Simulation summary

When an O atom (bonded to 1 In, 1 Ga and 1 Zn; 3.32 Å from the defect) at an O vacancy (charge 0; the missing O was bonded to 2 Ga and 1 Zn; nearest metals Ga at 1.6 Å, Ga at 1.7 Å, Zn at 2.6 Å, Ga at 3.3 Å and Zn at 3.5 Å) in amorphous InGaZnO4 of low density (5.24 g/cm³) is calculated with r²SCAN (remark: such values missed their lab check; a learned potential made the glass), the quadrupole coupling C_Q of ¹⁷O is 5.88 MHz and the field-gradient asymmetry η is 0.76.